Simulation summary

[WO(C6H4O2)2(OH)]⁻ in aqueous solution (distorted octahedral, singlet, ligand bound by 4 phenolic O; ligand, in any protonation state: catecholate) was studied in ωB97M-V/SMD//B3LYP-D4 with no outer waters, where its intrinsic atomic orbital (IAO) charge of the W atom equals 2.09 e, its mean intrinsic atomic orbital charge per catecholate ligand equals -1.02 e, its IAO charge q(O) of the oxo group equals -0.67 e, its hydroxide ligand IAO charge equals -0.38 e and its most positive H atomic charge (IAO) equals 0.415 e.